Simulation summary

Task: estimate the r²SCAN result for half-Heusler HfPtGe (F-43m).
Answer: density 12.87 g/cc, energy relative to the most stable decomposition products -245 meV atom⁻¹ and cohesion energy 6.41 eV per atom

Q: What does r2SCAN+U give for GaIrV2O8 (Pnnm)?
A: The density is 5.74 g/cc and the energy relative to the most stable decomposition products is 24 meV atom⁻¹.

Q: What does r2SCAN+rVV10 give for K4MgS3 (C2/m)?
A: The density is 1.80 g/cc, the energy relative to the most stable decomposition products is 125 meV atom⁻¹ and the cohesion energy is 3.17 eV per atom.

Q: What does r²SCAN give for Ho2InGe2 (P4/mbm)?
A: The density is 8.79 g/cc, the energy relative to the most stable decomposition products is 5 meV atom⁻¹ and the N(E_F) is 0.44 per eV per atom.

Task: estimate the r²SCAN result for LaAc2V2N6 (C2/m).
Answer: density 7.99 g/cc, energy relative to the most stable decomposition products 5 meV atom⁻¹, cohesion energy 5.91 eV per atom and N(E_F) 0.25 per eV per atom

Task: estimate the r²SCAN result for Y2(CN2)3 (R-3c).
Answer: density 2.76 g/cc and cohesion energy 6.36 eV per atom

Q: What does r2SCAN+rVV10 give for Al7Sb2Te8 (C2)?
A: The density is 4.37 g/cc, the energy relative to the most stable decomposition products is 24 meV atom⁻¹ and the cohesion energy is 3.47 eV per atom.

Q: What does r2SCAN+rVV10 give for BaY2SnOS (P4/nmm)?
A: The density is 5.28 g/cc, the energy relative to the most stable decomposition products is 45 meV atom⁻¹, the cohesion energy is 5.62 eV per atom and the N(E_F) is 0.11 per eV per atom.

Q: What does r2SCAN+rVV10 give for Sr2CdTeO6 (P21/c)?
A: The density is 6.23 g/cc, the energy relative to the most stable decomposition products is -34 meV atom⁻¹ and the cohesion energy is 4.73 eV per atom.

Q: What does r²SCAN give for MgIr3GeSb (Pnma) (no spin)?
A: The density is 12.96 g/cc, the cohesion energy is 5.15 eV per atom and the N(E_F) is 0.348 per eV per atom.

Q: What does r²SCAN give for Ca13Pb2Ti15Tc2O48 (P1)?
A: The density is 4.79 g/cc, the energy relative to the most stable decomposition products is 43 meV atom⁻¹ and the cohesion energy is 6.32 eV per atom.

Task: estimate the r2SCAN+rVV10 result for Mg2IrZn (Fm-3m).
Answer: density 8.27 g/cc, energy relative to the most stable decomposition products 108 meV atom⁻¹, cohesion energy 3.49 eV per atom and N(E_F) 0.36 per eV per atom

Q: What does r²SCAN give for Ba2InPaO6 (R-3)?
A: The density is 7.44 g/cc, the energy relative to the most stable decomposition products is -64 meV atom⁻¹ and the cohesion energy is 6.14 eV per atom.

Q: What does r²SCAN give for Mn3FeCo4As2 (I4/mmm)?
A: The density is 7.60 g/cc, the energy relative to the most stable decomposition products is 28 meV atom⁻¹, the cohesion energy is 4.16 eV per atom and the N(E_F) is 0.35 per eV per atom.

Q: What does r2SCAN+U give for Ti11IrO24 (P2)?
A: The density is 4.93 g/cc and the energy relative to the most stable decomposition products is 29 meV atom⁻¹.

Task: estimate the r²SCAN result for Nd2GeO4 (C2/m).
Answer: density 6.14 g/cc and energy relative to the most stable decomposition products 74 meV atom⁻¹

Q: What does r2SCAN+rVV10 give for TlY(C2O4)2·4H2O (I41/a)?
A: The density is 3.08 g/cc, the energy relative to the most stable decomposition products is 39 meV atom⁻¹ and the cohesion energy is 4.91 eV per atom.

Q: What does r²SCAN give for Bi2TeO6 (P321)?
A: The density is 7.88 g/cc, the energy relative to the most stable decomposition products is -20 meV atom⁻¹ and the cohesion energy is 3.91 eV per atom.

Task: estimate the r2SCAN+rVV10 result for copper barium tin selenide (P3121).
Answer: density 5.55 g/cc, energy relative to the most stable decomposition products 10 meV atom⁻¹ and cohesion energy 3.96 eV per atom
In the lab, BaCu2SnSe4 (orthorhombic, Ama2) shows a density of 5.555 g/cm³ (X-ray density).

Task: estimate the r²SCAN result for PbLuO2 (R-3m).
Answer: density 9.89 g/cc, energy relative to the most stable decomposition products 112 meV atom⁻¹, cohesion energy 5.82 eV per atom and N(E_F) 0.11 per eV per atom

Q: What does r2SCAN+rVV10 give for CuHgSI (Pna21)?
A: The density is 6.81 g/cc and the cohesion energy is 2.62 eV per atom.
As measured, CuHgSI (orthorhombic, low-temperature) has a density of 6.71 g/cm³.

Task: estimate the r²SCAN result for Ba2CuH4Cl (Ama2).
Answer: density 4.06 g/cc, energy relative to the most stable decomposition products 63 meV atom⁻¹ and cohesion energy 3.22 eV per atom

Task: estimate the r²SCAN result for Al39HfN40 (Cm).
Answer: density 3.53 g/cc, energy relative to the most stable decomposition products 42 meV atom⁻¹ and cohesion energy 5.82 eV per atom

Q: What does r2SCAN+rVV10 give for tetragonal niobium oxyphosphate?
A: The density is 4.12 g/cc, the energy relative to the most stable decomposition products is -52 meV atom⁻¹ and the cohesion energy is 6.22 eV per atom.